First-principles data

| crystal | case | functional | remark | integrated IR absorption intensity per cell, summed over both in-plane polarisations [km/mol] |
|---|---|---|---|---|
| α-cristobalite SiO2(101) with 4.9 single silanols per nm² | band of the Si-O stretch of OH bonded to Hf and Si (one mode per cell) at the reacting site after the step O-Hf(C5H5)(OH)2* + H2O → O-Hf(OH)3* + CpH (earlier: HfCp(NMe2)3 binds at O-H and loses NMe2 as HNMe2, then H2O replaces the grafted group's NMe2 with OH, releasing HNMe2 (twice)), 1.6 nm² cell | PBEsol | not checked against measurements; the product may have lower forms; rough, from few k-points | 88 |